HSE predicts that a complex of P at the N position and Mg at the Ga position in gallium mononitride (charge 0, spin 1/2, about C3v symmetry, nucleus: Ga with 4 N at 1.94 to 1.95 Å, 4.6 Å from the atom with the most spin, mean of 6 alike) (remark: the isotropic part lacks core polarization) has a ⁶⁹Ga A-tensor eigenvalue of least magnitude of -5.21 MHz, a ⁶⁹Ga A-tensor eigenvalue of intermediate magnitude of -7.54 MHz and a ⁶⁹Ga principal hyperfine coupling constant (largest in magnitude) of -7.87 MHz.